- InAlBP3 (space group Pmn21), (110)-oriented surface, 10.5 Å thick layer: r2SCAN+SOC (remark: doubtful: it includes the strain energy of another functional's geometry) surface formation energy 1.04 J/m²
- Sc5Pt4Sn (space group P4/mmm), (101)-oriented surface, 12.8 Å thick layer: DFT-HSE06 (remark: doubtful: it includes the strain energy of another functional's geometry) surface formation energy 1.55 J/m²